First-principles data

When Co$_{2}$LaC$_{2}$ in No. 139 is calculated with r2SCAN, the size of the Co NMR quadrupolar coupling C$_{Q}$ is 10.8 MHz, the highest nuclear quadrupole resonance frequency of cobalt is 2.31 MHz, the electric field gradient V$_{zz}$ at C is -0.12 ×10²¹ V/m² and the quadrupole asymmetry parameter for carbon is 0.00. We ran r2SCAN on Pd$_{2}$Sc$_{3}$Si$_{3}$ in No. 63 and found that its number of 3d electrons per scandium atom in filled states is 1.8, its Sc 3d-band center vs. E$_{F}$ (occupied states) is -2.13 eV, its number of 4d electrons per palladium atom in filled states is 9.2, its Pd 4d-band center vs. E$_{F}$ (occupied states) is -4.15 eV, its number of 3p electrons per silicon atom in filled states is 3.2 and its Si 3p-band center vs. E$_{F}$ (occupied states) is -3.21 eV.